Crystal, Symmetry, System, Theory, Remark, Surface energy γ [J m⁻²]
Al2AuTi3(010) surface, "Cmmm, orthorhombic", 17.6 Å film, r²SCAN+SOC, -, 1.93
Sc6RuGe2, P-62m, "(10-10) surface, 12.5 Å film", N12, doubtful: it includes the strain energy of another functional's geometry, 1.37
silver indium ditelluride(010) surface, "Pna2_1, orthorhombic", 13.6 Å film, N12-SX, doubtful: it includes the strain energy of another functional's geometry, 0.20
NpS2(001) surface, "P4/nmm, tetragonal", 14.9 Å film, HSE06, doubtful: it includes the strain energy of another functional's geometry, 0.22
VTa2O6(010) surface, "C2/m, monoclinic", 7.4 Å film, TM, doubtful: it includes the strain energy of another functional's geometry, 1.14
In4Ti5(110) surface, "I4/mmm, tetragonal", 21.4 Å film, LDA, doubtful: it includes the strain energy of another functional's geometry, 1.86
CoPt, R3m, "(11-20) surface, 6.7 Å film", PBEsol, -, 2.33
ZnAgPdCa(11-20) surface, "R3m, rhombohedral", 8.8 Å film, r2SCAN, -, 0.98